First-principles data

compound & space group & case & theory & remark & result \\
\hline
interstitial Ga near the interface of amorphous Al2O3 on amorphous InGa3Zn2O8 & - & 1.8 Å into the amorphous InGa3Zn2O8 from interface 1, bonded to 4 O at charge +3, bonded to 3 O + 1 Zn at charge +1 & DFT-HSE06 & one site in one model; this method missed its lab check & isotropic part of the 69Ga hyperfine tensor at the atom with the largest spin, charge state +2 3347.3 MHz \\
the aqueous cleavage of the Ti-O bond of Ti(OH)3-OSi(OH)3 (a cluster model of a silicate of Ti) by OH⁻ & - & 3 further explicit waters, etchant at 1 mol/L, hydrolysis & ωB97M-V/SMD//B3LYP-D4 & this method missed its lab check; the change with temperature is unreliable; the vibrations don't confirm a saddle; the metal has fewer neighbors than in many solids, so may react far more easily than its film; the metal may hold too few waters; ωB97M-V's barriers on metals are below measured ones; forms with a further bridge, which can be much lower, were left out & ΔG‡(80 °C, largest rise from reactants or any earlier minimum) 34.4 kJ/mol; log10 k (Eyring, per bond, k in s⁻¹, 80 °C, 1 M etchant) 7.8 \\
monoclinic zirconia & P2$_1$/c, No. 14 & W$_\text{Zr}$ defect, charge -1, spin 3/2, about C1 symmetry, nucleus: O with 2 Zr at 2.04 to 2.13 Å and 1 W at 2.12 Å, 2.12 Å from the atom with the most spin & r2SCAN on HSE06 geometries & - & ¹⁷O quadrupolar coupling constant C$_Q$ -2.09 MHz; net spin within the atom's Voronoi cell 0.081 electrons \\
Gd-doped polar orthorhombic HfO$_2$ (Pca2₁) with Gd on 12.5% of cation sites and charge-compensating vacancies on 3.12% of O sites & - & Hf$_{28}$Gd$_4$O$_{62}$ SQS supercell, one configuration, matched to the polar phase's (001) plane at +2% biaxial strain, own lowest-energy orientation & r2SCAN+rVV10 & - & effective CN of Gd 6.8; average first-shell bond length of Gd 2.332 Å; effective CN of Hf 6.4; average first-shell bond length of Hf 2.130 Å; effective CN of O 3.3; average first-shell bond length of O 2.144 Å \\